monoclinic ordered Sc3BiSe5.5S0.5 (space group Pm, no. 6); PET-OMat-S (machine-learned potential); G_Hill: 23.34 GPa; Young's modulus (Voigt–Reuss–Hill average): 60.97 GPa; maximum phonon frequency at Γ (simulation cell): 281.6 1/cm; ΔH_mix relative to Sc3BiS6 (P21/m) and Sc3BiSe6 (P21/m): -2.670 meV/atom; VRH Poisson's ratio: 0.306; polycrystalline longitudinal sound velocity: 3.919 km s⁻¹
monoclinic MnAsSe (space group P21/c, no. 14); PET-OMat-S (machine-learned potential); G_Hill: 75.92 GPa; Young's modulus (Voigt–Reuss–Hill average): 182.4 GPa; VRH Poisson's ratio: 0.201; polycrystalline longitudinal sound velocity: 5.423 km s⁻¹; polycrystalline shear wave velocity: 3.317 km s⁻¹; Debye temperature from elastic wave velocities: 426.1 K
tetragonal TiAlN (space group I-4m2, no. 119); PET-MAD-S 1.6 (machine-learned potential); G_Hill: 62.84 GPa; Young's modulus (Voigt–Reuss–Hill average): 166.9 GPa; elastic constant C11: 231.2 GPa; elastic constant C12: 109.6 GPa; elastic constant C13: 138.5 GPa; elastic constant C33: 218.1 GPa
K2SrCdBi2 (space group P-4m2); PET-OMAD-S (machine-learned potential); G_Hill: 9.97 GPa; Young's modulus (Voigt–Reuss–Hill average): 25.19 GPa; ΔH_mix relative to KSrBi (P4/nmm) and KCdBi (P4/nmm): -18.67 meV/atom; VRH Poisson's ratio: 0.264; polycrystalline longitudinal sound velocity: 2.450 km s⁻¹; polycrystalline shear wave velocity: 1.388 km s⁻¹
tetragonal Ir2MgAl (space group P4/mmm, no. 123); MACE-MPA-0 (machine-learned potential); G_Hill: 109.0 GPa; Young's modulus (Voigt–Reuss–Hill average): 277.5 GPa; elastic constant C11: 354.4 GPa; elastic constant C12: 118.9 GPa; elastic constant C13: 136.4 GPa; elastic constant C33: 337.5 GPa
monoclinic MgBeSe2 (space group Cm, no. 8); PET-MAD-S 1.6+D3(BJ) (machine-learned potential); G_Hill: 29.75 GPa; Young's modulus (Voigt–Reuss–Hill average): 76.73 GPa; VRH Poisson's ratio: 0.290; polycrystalline longitudinal sound velocity: 5.156 km s⁻¹; polycrystalline shear wave velocity: 2.806 km s⁻¹; Debye temperature from elastic wave velocities: 337.7 K
tetragonal Pt5NiCu4 (space group P4/mmm, no. 123); EAM (force field); G_Hill: 53.41 GPa; Young's modulus (Voigt–Reuss–Hill average): 147.0 GPa; elastic constant C11: 286.2 GPa; elastic constant C12: 138.5 GPa; elastic constant C13: 179.6 GPa; elastic constant C33: 220.0 GPa
tetragonal TiPtAuCu (space group I-4m2, no. 119); EAM (force field); G_Hill: 42.23 GPa; Young's modulus (Voigt–Reuss–Hill average): 117.0 GPa; elastic constant C11: 197.2 GPa; elastic constant C12: 159.9 GPa; elastic constant C13: 153.0 GPa; elastic constant C33: 200.1 GPa
Mn4FeNi15 (space group P4/mmm); MEAM (force field); G_Hill: 75.14 GPa; Young's modulus (Voigt–Reuss–Hill average): 197.6 GPa; elastic constant C11: 245.3 GPa; elastic constant C12: 143.7 GPa; elastic constant C13: 143.1 GPa; elastic constant C33: 247.7 GPa
cubic Zn3PbSe4 (space group Pm-3m, no. 221); MACE-MPA-0 (machine-learned potential); G_Hill: 31.33 GPa; Young's modulus (Voigt–Reuss–Hill average): 80.55 GPa; maximum phonon frequency at Γ (simulation cell): 180.8 1/cm; VRH Poisson's ratio: 0.285; polycrystalline longitudinal sound velocity: 3.942 km s⁻¹; polycrystalline shear wave velocity: 2.160 km s⁻¹
monoclinic ordered In0.5Ga0.5AlSe3 (space group Cm, no. 8); r²SCAN+D3(BJ); G_Hill: 17.79 GPa; Young's modulus (Voigt–Reuss–Hill average): 45.86 GPa; ΔH_mix relative to InAlSe3 (Cmc21) and GaAlSe3 (Cmc21): 4.904 meV/atom; VRH Poisson's ratio: 0.289
GaAl2B2P5 (space group Imm2); PET-MAD-S 1.6 (machine-learned potential); G_Hill: 74.86 GPa; Young's modulus (Voigt–Reuss–Hill average): 181.3 GPa; maximum phonon frequency at Γ (simulation cell): 685.2 1/cm; VRH Poisson's ratio: 0.211; empirical-model Hv: 11.30 GPa; polycrystalline longitudinal sound velocity: 8.238 km s⁻¹
cubic Y3ScAl4 (space group Im-3m, no. 229); SevenNet-0 (machine-learned potential); G_Hill: 18.29 GPa; Young's modulus (Voigt–Reuss–Hill average): 50.24 GPa; maximum phonon frequency at Γ (simulation cell): 224.0 1/cm; ΔH_mix relative to YAl (Pm-3m) and ScAl (Pm-3m): 22.02 meV/atom; VRH Poisson's ratio: 0.373
La2CuSi2 (space group C2/m); PET-OMAD-S (machine-learned potential); G_Hill: 52.51 GPa; Young's modulus (Voigt–Reuss–Hill average): 127.5 GPa; VRH Poisson's ratio: 0.214; polycrystalline longitudinal sound velocity: 4.866 km s⁻¹; polycrystalline shear wave velocity: 2.934 km s⁻¹; Debye temperature from elastic wave velocities: 346.6 K
Ga4AlBAs4Sb2 (space group Cm); SevenNet-0+D3(BJ) (machine-learned potential); G_Hill: 23.28 GPa; Young's modulus (Voigt–Reuss–Hill average): 62.66 GPa; maximum phonon frequency at Γ (simulation cell): 567.1 1/cm; ΔH_mix relative to Ga2BAs2Sb (Imm2) and Ga2AlAs2Sb (Imm2): 16.72 meV/atom; VRH Poisson's ratio: 0.345; empirical-model Hv: 3.516 GPa
monoclinic ZrTiN (space group C2/m, no. 12); PET-OMat-S (machine-learned potential); G_Hill: 74.85 GPa; Young's modulus (Voigt–Reuss–Hill average): 192.0 GPa; VRH Poisson's ratio: 0.283; polycrystalline longitudinal sound velocity: 6.495 km s⁻¹; polycrystalline shear wave velocity: 3.575 km s⁻¹; Debye temperature from elastic wave velocities: 486.8 K
Co4Ni3Cu3 (space group P3m1); EAM (force field); G_Hill: 66.22 GPa; Young's modulus (Voigt–Reuss–Hill average): 173.2 GPa; elastic constant C11: 259.6 GPa; elastic constant C12: 128.1 GPa; elastic constant C13: 77.30 GPa; elastic constant C33: 272.1 GPa
tetragonal Ir3Ga2Al (space group P4/mmm, no. 123); PET-MAD-S 1.6 (machine-learned potential); G_Hill: 85.32 GPa; Young's modulus (Voigt–Reuss–Hill average): 224.8 GPa; elastic constant C11: 295.6 GPa; elastic constant C12: 160.1 GPa; elastic constant C13: 162.3 GPa; elastic constant C33: 288.3 GPa
monoclinic Ta2Pd4Ag2Hg (space group Cm, no. 8); PET-OMAD-S (machine-learned potential); G_Hill: 61.95 GPa; Young's modulus (Voigt–Reuss–Hill average): 166.9 GPa; maximum phonon frequency at Γ (simulation cell): 196.6 1/cm; ΔH_mix relative to Ta2Pd4Hg3 (C2/m) and Ta2Pd4Ag3 (C2/m): -10.14 meV/atom; VRH Poisson's ratio: 0.347; polycrystalline longitudinal sound velocity: 4.352 km s⁻¹
monoclinic Ag8Ga3 (space group C2/m, no. 12); MACE-MPA-0 (machine-learned potential); G_Hill: 13.22 GPa; Young's modulus (Voigt–Reuss–Hill average): 37.33 GPa; maximum phonon frequency at Γ (simulation cell): 141.8 1/cm; VRH Poisson's ratio: 0.412; polycrystalline longitudinal sound velocity: 3.102 km s⁻¹; polycrystalline shear wave velocity: 1.198 km s⁻¹
cubic strontium titanate (space group Pm-3m, no. 221); DFT-LDA; G_Hill: 124.5 GPa; Young's modulus (Voigt–Reuss–Hill average): 309.7 GPa; elastic constant C11: 381.4 GPa; elastic constant C12: 110.9 GPa; elastic constant C44: 117.9 GPa; VRH Poisson's ratio: 0.243; vs experiment: shear modulus 116.8 GPa, Young's modulus 267 GPa, C11 318.1 GPa (cubic, single crystal), C12 105 GPa (cubic), C44 121.5 GPa (cubic, single crystal, 298 K), Poisson's ratio 0.23
tetragonal Sc5In2Al (space group I4/mmm, no. 139); MACE-MPA-0 (machine-learned potential) (remark: doubtful: it relaxed to a cell whose proportions differ from the given one's by over 8%); G_Hill: 36.47 GPa; Young's modulus (Voigt–Reuss–Hill average): 91.39 GPa; elastic constant C11: 98.92 GPa; elastic constant C12: 33.71 GPa; elastic constant C13: 51.98 GPa; elastic constant C33: 81.58 GPa
rhombohedral Na2LiWO3F3 (space group R3, no. 146); DFT (PBEsol); G_Hill: 25.64 GPa; Young's modulus (Voigt–Reuss–Hill average): 65.78 GPa; elastic constant C11: 88.79 GPa; elastic constant C12: 31.76 GPa; elastic constant C13: 31.80 GPa; elastic constant C33: 85.89 GPa
YCuS2 (space group P3m1); SevenNet-l3i5+D3(BJ) (machine-learned potential); G_Hill: 23.90 GPa; Young's modulus (Voigt–Reuss–Hill average): 65.55 GPa; elastic constant C11: 131.6 GPa; elastic constant C12: 60.76 GPa; elastic constant C13: 59.03 GPa; elastic constant C33: 143.5 GPa